Computed values

crystal & symmetry & case & method & remark & result \\
\hline
Ca$_2$Bi(110) slab & No. 139 & terminated by half a plane of Ca over CaBi & r2SCAN+rVV10 & - & surface energy 0.69 J/m² \\
gallium(III) antimonide-I & - & Sn$_{Ga}$ & r2SCAN+rVV10 with HSE06 band edges & further charges may be stable & transition level above valence band (+1/0) 0.87 eV; transition level below conduction band (+1/0) 0.00 eV \\
Sc$_4$Pd$_2$CuGa(10$\bar{1}$1) slab & No. 166 & terminated by Pd over Sc and Ga & r2SCAN & - & work function 3.60 eV \\
terbium disulfide & No. 14 & V$_{S}^{×}$, lattice site 4e, (x, y, z) = (0.5, 0.66, 0.39), at the S-rich chemical potential & r2SCAN & - & unrelaxed formation energy 1.13 eV; change of net moment without 4f moments 0.0 μB \\
cation-ordered rock-salt trilithium niobate & - & V$_{O}$, 24g site at (0.12, 0.12, 0.64), under growth conditions most favorable to the defect & r2SCAN with HSE06 band edges & further charges may be stable & formation energy with Fermi level in mid gap -0.13 eV \\
GeSiS$_3$(010) slab & No. 14 & terminated by S over Ge & r2SCAN+rVV10 & - & tensile surface stress averaged over directions -0.2 N/m \\
monoclinic zirconium(IV) oxide & - & (Al$_{Zr}$–Ga$_{Zr}$) defect complex & PBE0 & - & binding energy (positive if they attract) (Al_Zr(0) + Ga_Zr(0) → Al_Zr–Ga_Zr(0)) 1.72 eV; binding energy (positive if they attract) (Al_Zr(-1) + Ga_Zr(-1) → Al_Zr–Ga_Zr(-2)) 0.11 eV \\
MgCd$_4$Te$_5$(11$\bar{2}$0) slab & No. 160 & terminated by MgCd$_4$Te$_5$ over MgCd$_4$Te$_5$, from the bulk band edges & HSE06 & - & electron affinity 4.02 eV \\
BaNi$_2$Ga(10$\bar{1}$4) slab & No. 166 & terminated by Ni over BaGa & r2SCAN & - & work function 2.86 eV \\
InSiTe$_3$ & No. 12 & F$_{Te}$, crystallographic position 8j, x/a = 0.24, y/b = 0.17, z/c = 0.74 & r2SCAN+rVV10 with HSE06 band edges & - & transition level above valence band (+1/0) 1.07 eV; transition level below conduction band (+1/0) 0.03 eV \\
diamond cubic elemental silicon & - & (Ge$_{Si}$–Cr$_{i}$) defect complex & HSE06 & - & net spin moment (charge +1) 5 μB \\
hexagonal La2O3 & P-3m1 & N on O's site next to Si on La's site & HSE06 & N_O–Si_La(+5) may not be converged & net spin moment (charge +5) 1 μB \\
La$_2$Ni$_2$Zn$_3$Al(001) slab & No. 8 & terminated by half a plane of Zn over Zn and La & r2SCAN & - & work function 3.93 eV \\
Ta$_6$Zn$_7$(01$\bar{1}$2) slab & No. 166 & terminated by TaZn$_2$ over Ta & r2SCAN & - & tensile surface stress averaged over directions 1.9 N/m \\
Cd$_2$GeSiAs$_4$(110) slab & No. 82 & terminated by As over CdSi, from the bulk band edges & HSE06 & - & electron affinity 4.24 eV \\
Li$_2$CuW$_2$O$_8$(2$\bar{1}$0) slab & No. 2 & terminated by O (out of CuO$_4$) over LiO$_2$, W, CuO$_3$ (out of CuO$_4$) and W & r2SCAN & - & moment within spheres of topmost atoms (Cu) 0.65 μB \\
PtSi3P2 & P1 & Si vacancy, site 1a at 0.2 0.74 0.84 & r2SCAN with HSE06 band edges & further charges may be stable & unpaired electrons (charge +2) 0.00; unpaired electrons (charge 0) 0.00; unpaired electrons (charge -1) 1; unpaired electrons (charge -2) 0.00 \\
Sr2Cu2CoO2Se2 & I4/mmm & (101) surface, ending in CoO over Se, from the bulk band edges & r2SCAN & - & ionization energy 4.72 eV \\
Ca4GeN4 & P21/c & Ge on N's site, site 4e at 0.4 0.52 0.61 & r2SCAN with HSE06 band edges & further charges may be stable & unpaired electrons (charge +2) 1; unpaired electrons (charge +1) 0.00; unpaired electrons (charge 0) 1; unpaired electrons (charge -1) 0.00 \\
YHfAu$_4$(001) slab & No. 123 & terminated by half a plane of Au over Au and Hf & r2SCAN & - & work function 4.53 eV \\
SbTeSe$_3$(10$\bar{1}$) slab & No. 11 & terminated by 2 Se over Sb & r2SCAN+rVV10 & - & tensile surface stress averaged over directions -0.3 N/m \\
Ca10Si6F & I-42m & (101) surface, ending in half a plane of SiF over Ca & r2SCAN & - & work function 3.18 eV \\
SrPt$_4$Ag(111) slab & No. 216 & terminated by Ag over 3 Pt & r2SCAN & - & work function 4.40 eV \\
CaTi$_2$O$_4$ & No. 63 & oxygen hopping between interstitial positions, ion charge: -2, path: the easiest & HSE06 on a learned potential's paths & - & migration barrier 0.37 eV \\
Zn2Sn2As3N & C2 & Sn vacancy & r2SCAN with HSE06 band edges & further charges may be stable & transition level above valence band (+2/0) 0.04 eV; transition level below conduction band (+2/0) 0.24 eV \\
La2SiO5 & P21/c & - & r2SCAN & - & volume 14.7 Å³ per atom \\
trigonal dititanium carbide(10$\bar{1}$4) slab & No. 166 & terminated by Ti$_2$C over Ti$_2$C & r2SCAN & - & work function 3.85 eV \\
SrTi$_2$O$_5$(001) slab & No. 63 & terminated by half a plane of SrO over O, from the bulk band edges & HSE06 & - & electron affinity 1.78 eV \\
AgCuCrF$_6$(110) slab & No. 15 & terminated by Cu (out of CuCrF) over 2 F (out of 3 F), F (out of 3 F), CrF (out of CuCrF) and F & r2SCAN+U & - & moment within spheres of topmost atoms (Cu) 0.60 μB; moment within spheres of topmost atoms (Cr) 2.38 μB \\
BaZn13 & Fm-3c & (100) surface, ending in 2 Zn over 2 Zn and 5 Zn & r2SCAN & - & work function 4.49 eV \\
YCo$_9$Si$_2$ & No. 141 & V$_{Co}^{×}$, 32i site at (0.12, 0.04, 0.19), Co-rich conditions & r2SCAN & - & unrelaxed formation energy 1.55 eV; change of net moment -0.5 μB \\
MAX-phase Ta$_2$GaC & - & dilute-limit Al incorporation & r2SCAN & it replaces Ga & heat of solution at saturation 0.10 eV; change of volume 2.3 Å³ per solute atom \\